Computed values

Task: estimate the HSE result for a substitutional carbon impurity at the oxygen site adjacent to a substitutional titanium impurity at the gallium site in β-gallium oxide (charge 0, spin 1/2, on the Ga site with 6 O at a mean 2.00 Å and the O site with 3 Ga at a mean 1.87 Å, about Cs symmetry, nucleus: Ti with 1 C at 1.91 Å and 5 O at 1.92 to 2.15 Å, part of the defect, 1.91 Å from the atom with the most spin) (remark: this charge is never the stable one).
Answer: net spin on the atom (in its Voronoi cell) 0.125 electrons, net s spin on the atom (in its PAW sphere) 0.001 electrons, net p spin on the atom (in its PAW sphere) 0.006 electrons and net d spin on the atom (in its PAW sphere) 0.110 electrons

Q: What does GGA-PBEsol give for S substituting for Mo at the coincidence interface of tetragonal MoSi2(110) with N-terminated WC-type TaN(0001) (one solute atom per 0.71 nm², matched at 4:9 surface cells, rotated by 0.1°, TaN strained by 2.8% and 2.5%) (remark: the same calculation in r2SCAN missed its lab check; an idealized interface, with no sites tried inside the TaN; the fracture surfaces are metastable)?
A: The Rice-Wang change in the work of separation per solute atom (negative if embrittling) (solute on the TaN fracture surface) is -2.85 eV.

Task: estimate the r²SCAN with HSE06 band edges result for a substitutional scandium impurity at the titanium site in tetragonal barium titanate (atoms exchanged with reservoirs of the pure elements) (remark: the perfect host is probably unstable at 0 K; not checked against measurements).
Answer: formation energy with Fermi level in mid gap 0.35 eV and most stable charge with Fermi level in mid gap -1 e

Q: What does TASK on r²SCAN geometries give for crystalline InGaZnO4 (R3m) at a substitutional V doping level of 1.4×10²¹/cm³ (Zn-site fraction 11.1%) (layered Ga/Zn ordering, periodically repeated neutral impurities, r2SCAN lattice of the pure host crystal, spin-orbit coupling not included) (remark: the same calculation in HSE06 missed its lab check)?
A: The rise of the absorption edge (undoped host with as many electrons in rigid bands) is 1.265 eV, the optical effective mass (undoped host with as many electrons in rigid bands) is 0.476 m_e and the unscreened plasma energy (undoped host with as many electrons in rigid bands) is 1.99 eV.

Q: What does r²SCAN+rVV10 give for the ligand transfer F* + HBr → Br* + HF, which hands Br to a top In atom (originally bonded to 3 O and 3 F) on fluorinated bixbyite In2O3(111), with 3.4 F per nm² (1.78 nm² cell) (remark: this method missed its lab check on barriers; a barrierless path may exist)?
A: The transition-state energy (relative to the separated reactants) is 0.13 eV and the reverse barrier (from the adsorbed products) is 1.35 eV.

Q: What does transition-state theory on RPBE with r²SCAN+rVV10's prefactor give for a single Fe adatom on bare CoSi2(111), ending in a Si-Co-Si trilayer (remark: the same calculation in r2SCAN+rVV10 missed its lab check on barriers)?
A: The rate per path of hopping in the easiest direction (25 °C) is 2e-16 s⁻¹, the rate per path of hopping in the easiest direction (100 °C) is 1.1e-10 s⁻¹, the rate per path of hopping in the easiest direction (250 °C) is 0.00042 s⁻¹ and the rate per path of hopping in the easiest direction (400 °C) is 1.8 s⁻¹.

Q: What does r²SCAN+rVV10 give for the band of the torsion of OH bonded to Si (one mode per cell) at the reacting site after the step Mg-O-H* + HfCl4 → Mg-O-HfCl3* + HCl (earlier: MgCp2 binds at O-H and loses Cp as CpH, then H2O replaces the grafted group's Cp with OH, releasing CpH) on α-cristobalite SiO2(101) surface with 4.9 single silanol groups per nm² (1.6 nm² surface cell) (remark: such values missed their lab check in r2SCAN+rVV10; the product may have lower forms; less sure, as it couples to atoms that were held)?
A: The harmonic wavenumber is 455 cm-1 and the harmonic wavenumber with D in place of H is 335 cm-1.

Q: What does ωB97X-D3(BJ) give for an intermediate of the gas-phase ligand exchange TaF5 + In(CH3)3 → Ta(CH3)F4 + In(CH3)2F (singlet, with both the old and the new bonds)?
A: The In-F distance (bond that the reaction forms) is 2.21 Å and the In-F Mayer bond order (bond that the reaction forms) is 0.23.

Task: estimate the r²SCAN result for a Zn atom (bonded to 4 O; 3.24 Å from the defect) at an O vacancy holding one H (charge -1; as H on metal; the missing O was bonded to 1 Ga and 3 Zn; nearest metals Ga at 1.7 Å, Zn at 1.8 Å, Zn at 2.3 Å, Zn at 2.6 Å and Zn at 3.1 Å) in a-Ga-Zn-O (cation ratio Ga:Zn = 1:5) (remark: such values missed their lab check; a learned potential made the glass; it may ionize in a larger cell; metals trap two of the electrons, and in HSE06 such forms are almost never as stable as charge +1).
Answer: quadrupole coupling C_Q of ⁶⁷Zn 18.7 MHz and field-gradient asymmetry η 0.83

Q: What does r²SCAN+rVV10//rev-vdW-DF2 give for Ni(CO)4(ads) on (Al,Ni)-terminated NiAl(110) (Ni precoverage = 22.4 atoms/nm²) (supercell area of 0.94 nm²) (remark: the same calculation in rev-vdW-DF2 missed its lab check on clean surfaces; the surface itself rearranges; may include the slab's own magnetism; an adsorbed state may be short-lived; it may split as it lands)?
A: The change in adsorption energy from the clean surface (positive if weaker) is -0.99 eV.

Task: estimate the rev-vdW-DF2 on r²SCAN+rVV10 geometries result for the reaction Ge-O + NH3 → Ge-NH2 + H-O of one molecule with one Ge-O bond in amorphous phase of GeO2 (single 1.77 Å bond picked for low TS energy, attacked Ge 4-fold coordinated by O, leaving O 2-fold coordinated by Ge, bond angle at that O 114°) (remark: the same calculation in r2SCAN+rVV10 missed its lab check on reaction energies; a learned potential made the glass).
Answer: reaction energy (from the free gas and the empty glass, negative if favourable) -0.67 eV

Task: estimate the HISS result for a substitutional aluminum impurity at the tin site in cassiterite (tin dioxide) (net magnetization 1 μB (q = 0), 0 μB (q = -1)) (remark: such values missed their lab check).
Answer: relaxation energy (charge 0, from the geometry of charge -1) 1.38 eV, Huang Rhys factor (charge 0, from the geometry of charge -1) 38, effective phonon energy (charge 0, along the 0/-1 configuration coordinate) 32 meV, relaxation energy (charge -1, from the geometry of charge 0) 1.47 eV, Huang Rhys factor (charge -1, from the geometry of charge 0) 38 and effective phonon energy (charge -1, along the 0/-1 configuration coordinate) 35 meV

Task: estimate the RPBE//r²SCAN+rVV10 result for the etch reaction GaF3(s) + NH3(g) → GaF2(NH2)(g) + HF(g) of GaF3 bulk phase [R-3c] (remark: only r2SCAN+rVV10 has a lab check's verdict).
Answer: overall reaction energy per atom removed 1.42 eV

Q: What does DD-r²SCAN give for a substitutional vanadium impurity at the lanthanum site in hexagonal lanthanum oxide [P-3m1] (net magnetization 2 μB (q = 0), 3 μB (q = -1)) (remark: one vibration describes it poorly; the host also self-traps holes; such values missed their lab check)?
A: The emission width at 0 K (hole capture at charge -1) is 0.39 eV.

Q: What does HSE06 ΔSCF on r²SCAN+rVV10 geometries give for a Cl atom (in ClMoO2; bonded to Mo) of the adsorbed product of the step MoO2Cl2 → MoO2Cl* + Cl* on pristine InAs(110) (at a coverage of 0.64/nm²) (remark: its lab check passed, but had no case like this; the product may have lower forms; less sure, as electrons probably drifted into a level that the hole pulls down)?
A: The core-level Cl 2p3/2 binding energy (from the vacuum level of the adsorbate-free surface, calibrated to one measured line) is 204.20 eV.

Task: estimate the PBEsol ΔSCF on r²SCAN+rVV10 geometries result for a C atom (in C4H13N2Si; bonded to 3 H and N; one of 4 alike) of the adsorbed product of the step N-H* + SiH(NMe2)3 → N-SiH(NMe2)2* + HNMe2 on AlN(10-10) with coadsorbed NH2 and H, one on each first-layer Al and N atom, respectively (at a coverage of 1.08/nm²) (remark: its lab check passed, but had no case like this; the product may have lower forms).
Answer: core-level C 1s binding energy (from the vacuum level of the adsorbate-free surface, calibrated to one measured line) 290.06 eV

Q: What does LAK on r²SCAN geometries give for an O atom (bonded to 2 Ga; 2.91 Å from the defect) at an O vacancy with two H 3.4 and 5.8 Å away (charge +2; as one H on metal and a hydroxyl; the missing O was bonded to 2 Ga and 1 Zn; the metals nearest to the vacant site are Ga at 1.7 Å, Ga at 2.0 Å, Zn at 2.2 Å, Ga at 3.3 Å and Zn at 3.4 Å) in a-Ga-Zn-O (cation ratio Ga:Zn = 2:1) (remark: such values missed their lab check; a learned potential made the glass; includes a lasting rearrangement of the glass)?
A: The quadrupole coupling C_Q of ¹⁷O is -4.97 MHz.

Q: What does harmonic transition-state theory on optB88-vdW//rev-vdW-DF2 give for H2O* dissociation to OH* + H* on the (110) face of Al-terminated D0₂₃ (ZrAl3-type) ZrAl3 (remark: the same calculation in rev-vdW-DF2 missed its lab check on barriers)?
A: The log10 of the forward rate constant in s⁻¹ (200 °C) is 10.0, the log10 of the forward rate constant in s⁻¹ (300 °C) is 10.4, the log10 of the forward rate constant in s⁻¹ (400 °C) is 10.7, the log10 of the backward rate constant in s⁻¹ (300 °C, per site at unit coverages) is -2.1 and the log10 of the reaction probability per collision from the gas (300 °C) is -0.3.

Task: estimate the r²SCAN+rVV10 result for a hexagonal wurtzite AlN(0001) slab between the Ti-terminated (111) surfaces of two TiN electrodes shorted together (8 cation planes thick, rock-salt TiN strained to fit the film, abrupt single-domain model, with 1/3 N added for each outermost cation at its top interface) (remark: not checked against measurements).
Answer: difference between the polarities in the two interfaces' mean electron barrier (polarized up minus down) -0.18 eV, energy difference between the polarities (polarized up minus down) -1.59 J/m² and voltage on the top electrode that makes both polarities equally stable (to first order) 0.58 V

Q: What does harmonic transition-state theory on optB88-vdW//rev-vdW-DF2 give for the reaction Hf(CH3)* + H* → Hf* + CH4* on Si-terminated HfSi(210) (axes b < c < a) (remark: the same calculation in rev-vdW-DF2 missed its lab check on barriers; the saddle is only one stage's, and another may be higher; a lower minimum lies just before the saddle; DFT didn't follow the whole path)?
A: The log10 of the forward rate constant in s⁻¹ (200 °C, per site at unit coverages) is 4.6, the log10 of the forward rate constant in s⁻¹ (300 °C, per site at unit coverages) is 6.2 and the log10 of the forward rate constant in s⁻¹ (400 °C, per site at unit coverages) is 7.4.

Q: What does rev-vdW-DF2 give for Mo(NH2)(CO)4* dissociation to Mo(NH)(CO)4* and H* on the Mo/N termination of β-Mo2N(001) (remark: this method puts whole depositions too far uphill; a ligand is bound by another atom than usual)?
A: The reaction energy (each species adsorbed separately) is 0.28 eV.

Q: What does RPBE give for Ni-site Ru at the (011) twin boundary in NiSi (MnP structure type) (area per solute atom of 0.66 nm²) (remark: not checked against measurements)?
A: The Rice-Wang change in the work of separation per solute atom (negative if embrittling) (solute at its most stable site on either fracture surface) is 0.19 eV.

Task: estimate the transition-state theory with Eckart tunneling on PBE0-D3(BJ)//ωB97X-D3(BJ) result for Sb(N(CH3)2)3 + Si2H6 → SbH(N(CH3)2)2 + CH3N(CH3)SiH2SiH3 (gas phase) (remark: not checked against measurements).
Answer: log10 of the rate constant in cm³ molecule⁻¹ s⁻¹ (100 °C, high-pressure limit) -22.1, log10 of the rate constant in cm³ molecule⁻¹ s⁻¹ (200 °C, high-pressure limit) -20.7, log10 of the rate constant in cm³ molecule⁻¹ s⁻¹ (300 °C, high-pressure limit) -19.8 and log10 of the rate constant in cm³ molecule⁻¹ s⁻¹ (400 °C, high-pressure limit) -19.1

Q: What does ωB97M-V/SMD//B3LYP-D4 with no outer waters give for [Ge(C3H2O4)2(OH)(H2O)]- (solvent: water) (octahedral, singlet, ligand bound by 4 carboxyl O; ligand, in any protonation state: malonate)?
A: The HOMO energy is -10.238 eV, the LUMO energy (may be a diffuse state) is 0.705 eV, the continuum solvation energy is -285.0 kJ/mol and the dipole moment (about the center of mass) is 7.55 D.

Q: What does RPBE//rev-vdW-DF2 give for cyclopentadiene adsorbed on Ir(100) (remark: the same calculation in rev-vdW-DF2 missed its lab check on binding energies)?
A: The harmonic free energy of adsorption at 10 Pa (200 °C) is -0.18 eV, the harmonic free energy of adsorption at 10 Pa (300 °C) is 0.12 eV and the harmonic free energy of adsorption at 10 Pa (400 °C) is 0.41 eV.

Task: estimate the RPBE result for a Si adatom on bare RuAl(110) (remark: not checked against measurements).
Answer: adsorption energy from the free atom (negative if bound) -5.178 eV

Q: What does LAK on r²SCAN geometries give for an O atom (bonded to 2 Ga and 1 Zn at 1.83 to 1.90 Å) in a-Ga-Zn-O (cation ratio Ga:Zn = 1:1) (defect-free quenched configuration #4) (remark: such values missed their lab check; a learned potential made the glass)?
A: The quadrupole coupling C_Q of ¹⁷O is 4.68 MHz.

Q: What does r²SCAN with semicore states give for a Zn atom (bonded to 5 O at 1.89 to 2.37 Å) in amorphous In-Ga-Zn oxide (In:Ga:Zn = 5:1:6) (defect-free, quenched sample 7) (remark: such values missed their lab check; a learned potential made the glass)?
A: The quadrupole coupling C_Q of ⁶⁷Zn is -14.5 MHz.

Task: estimate the RPBE result for H diffusion along the coincidence interface between Mo (110) and the (0001) face of β-Si3N4 (surface cell ratio 15:2, misorientation 19.5°, ε1 = 3.6% and ε2 = 1.5% in Si3N4) (remark: the same calculation in r2SCAN missed its lab check; an idealized interface).
Answer: migration barrier of the interstitial H (along [-111]) 1.09 eV and migration barrier of the interstitial H (along [1-12]) 0.84 eV

Task: estimate the harmonic transition-state theory on optB88-vdW//rev-vdW-DF2 result for the bond-breaking step CH3CH2OH* → CH3CH2O* + hydrogen adatom on rhodium (111) with a preadsorbed PF3 density of 3.0 nm⁻² (supercell area of 1.01 nm²) (remark: the same calculation in rev-vdW-DF2 missed its lab check on clean surfaces' barriers; any barrier to entering the layer is left out).
Answer: log10 of the reaction probability per collision from the gas (300 °C, if the layer doesn't block it) -1.5

Q: What does r²SCAN+rVV10 give for the etch step (*N)2SiF2 + HF(g) + HF(g) → (*N)SiF3 + *NH + HF(g) (HF breaking the Si-N back bond, with a second HF as the proton's relay; once the site has reacted with 1 HF) on amorphous Si3N4 slab bearing 4.3 NH2 and 4.3 NH per square nanometer of surface (Si center, neighbors before reaction F (1.59 Å), F (1.61 Å), N (1.73 Å) and N (1.75 Å), scission of the 1.73 Å bond, 1.16 nm² cell) (remark: one patch of a glass that a learned potential made; one site of one small amorphous model; the surface is metastable, as it has a lower form)?
A: The zero-point correction to the transition-state energy (relative to the separated reactants) is 0.15 eV.

Q: What does PBEsol on HSE06 geometries give for a substitutional yttrium impurity at the hafnium site adjacent to copper in an interstitial position in monoclinic hafnium oxide [P2_1/c] (charge +1, spin 1/2, about C1 symmetry, nucleus: O with 1 Cu at 1.91 Å and 3 Hf at 2.13 to 2.19 Å, 1.91 Å from the atom with the most spin)?
A: The isotropic ¹⁷O hyperfine coupling a is -27.0 MHz, the axial ¹⁷O hyperfine coupling b (A∥ = a + 2b) is -19.1 MHz, the quadrupole coupling eQVzz/h of ¹⁷O is -3.59 MHz and the net spin on the atom (in its Voronoi cell) is 0.114 electrons.